Simulation summary

Task: estimate the ωB97X-D3(BJ) result for gaseous La(NMe2)2(OH)⁺ (doublet, cation of: bis(dimethylamido)(hydroxo)lanthanum).
Answer: max. Hirshfeld spin on one NMe2 ligand 0.95 and unpaired spin population on the hydroxyl ligand from Hirshfeld analysis 0.00